1. α-quartz SiO2(0001) with 9.7 geminal silanols per nm², etch step (*O)SiF3 + FNO(g) → *ONO + SiF4(g) (FNO breaking the last Si-O back bond; once the site has reacted with 1 HF), 1.44 nm² cell: transition-state theory on HSE06-D3(BJ)//r2SCAN+rVV10 with a ωB97M-V cluster correction (remark: r2SCAN+rVV10 missed its lab check on barriers; a lower path may exist) log10 of the reaction rate per free site in s⁻¹ from the gas phase at 1 Torr and 25 °C -17.0, log10 of the reaction rate per free site in s⁻¹ from the gas phase at 1 Torr and 250 °C -9.5, log10 of the reaction rate per free site in s⁻¹ from the gas phase at 1 Torr and 600 °C -5.4, lg k, k in s⁻¹, from an intermediate at 25 °C -7.1, lg k, k in s⁻¹, from an intermediate at 250 °C 1.6
2. Ge(110), with one H on each top Ge atom, etch step Cl2(g) → Cl (on a further Ge) + Cl (on the site's own Ge and its neighbour Ge), with the surface's Ge-Ge and Ge-Ge parted (the first reaction of Cl2 near the Ge-Ge back bond of (*Ge)(*GeH)2GeCl), 1.36 nm² cell: transition-state theory on RPBE//r2SCAN+rVV10 (remark: r2SCAN+rVV10 missed its lab check on barriers; another bond may react more easily) log10 of the reaction rate per free site (s⁻¹) from the gas at 1 Torr and 25 °C -10.2, log10 of the reaction rate per free site (s⁻¹) from the gas at 1 Torr and 250 °C -4.6, log10 of the reaction rate per free site (s⁻¹) from the gas at 1 Torr and 600 °C -1.5